At the GGA-PBEsol level, the point defect Y_Sr in SrAg4Zn (P3m1) (1 in 9) shows a D(E) averaged from about 0.4 eV below to about 0.4 eV above E_F of 0.410 states/eV per atom. At the r²SCAN level, the point defect In_Sn in ZnAl2SnN4 (Pm) (1 in 4) shows a net spin magnetisation per cell of 1 μB and a maximum site-projected spin moment of 0.292 μB. At the r²SCAN level, the Ti4RuCoCu2(110) surface (P4mm) (4.3 Å film) (remark: doubtful: it includes the strain energy of another functional's geometry) shows a γ_surf of 2.05 J m⁻². According to MACE-MPA-0 (machine-learned potential), the neutral point defect O_i in Al3PSb2 (Pm) (48-atom cell, from the pure elements) has a formation energy E_f of -2.61 eV. According to GGA-PBEsol, a film, in (001) orientation, of NbRh (about 11 Å thick, with V for the outermost Nb) has a D(E) averaged from about 0.2 eV below to about 0.2 eV above E_F of 1.017 states/eV per atom, a spin polarization near the Fermi level of -1.82 % and a maximum site-projected spin moment of 1.324 μB. At the LDA level, a neutral As interstitial in Ca8As5P (I-4) (28-atom cell) shows a D(E) averaged from about 0.4 eV below to about 0.4 eV above E_F of 0.280 states/eV per atom. According to PET-OMat-S (machine-learned potential), YSc2Ni3 (P4/mmm) has an incompressibility of 96 GPa. At the HSE06 level, RuNi2Cu2Al5 (Amm2) shows a mean atomic volume of 12.6 Å3/atom. At the MACE-MPA-0 (machine-learned potential) level, La2Si2O7 (C2/m) shows a formation energy from the elements of -3.36 eV atom⁻¹. According to HSE12s+SOC, the (11-20) surface of NbCu2 (P6/mmm) (10.6 Å film) has a calculated band-gap energy of 0.00 eV. At the HSE06 level, the (010) surface of Y2Ni2Ga (Immm) (13.2 Å film) shows a calculated band-gap energy of 0.00 eV. At the HSE06 level, Mg2GeO4 (Pbam) shows a calculated band-gap energy of 5.41 eV. In experiments on Mg2GeO4 (spinel, Fd-3m), the optical gap is 5.1 eV (film, spectroscopic ellipsometry). According to EAM (force field), Pt7Ag6 (R-3m) has an incompressibility of 156 GPa. According to r²SCAN, the neutral point defect V_O (site 3 of 3) in double perovskite NaLa2IrO6 (40-atom cell) has an average outward displacement of the defect's nearest neighbors of 0.007 Å and a maximum host-atom displacement of 0.409 Å. According to r²SCAN, CuF3 (Im-3) has an a-axis length of 7.291 Å. According to GGA-PBEsol, a neutral C interstitial in MgAg3Ga3 (R-3) (28-atom cell, from the pure elements) has a formation energy E_f of 2.13 eV. According to r²SCAN, PbTi2O5 (Pmmn) has a direction-averaged hole mass m_h (harmonic mean) of 1.552 m₀. At the GGA-PBEsol level, the wurtzite CuH(11-20) surface (7.1 Å film) shows a film thickness t from the outermost nuclear positions of 6.013 Å and a shortest interatomic distance of 1.661 Å. According to GGA-PBEsol, the MnRh2Ga(110) surface (Fm-3m) (6.3 Å film) has a D(E) averaged from about 0.2 eV below to about 0.2 eV above E_F of 0.849 states/eV per atom and a maximum site-projected spin moment of 3.832 μB. At the PET-OMat-S (machine-learned potential) level, the neutral point defect Ti_Te (site 2 of 4) in Hf3TiSe4Te4 (P3m1) (36-atom cell, from the pure elements) (remark: doubtful: it includes the strain energy of another functional's geometry) shows a formation energy E_f of 2.64 eV. According to r²SCAN, the LiVSe2(11-20) surface (R3m) (13.4 Å film) has an ionization energy of 4.75 eV. At the r²SCAN level, the (001) surface of Ag2Cu (Fmmm) (16.4 Å film) shows a γ_surf of 1.03 J m⁻². According to HISS, the point defect Ag_Al (next to 3 C) in Al8C3N4 (R-3m) (1 in 24) (remark: doubtful: the cell isn't fully relaxed) has a D(E) averaged from about 0.4 eV below to about 0.4 eV above E_F of 0.100 states/eV per atom. According to GGA-PBEsol, the (010) surface of Tl2Cu2HfSe4 (C2/m) (7.7 Å film) has a calculated min. direct gap of 1.022 eV.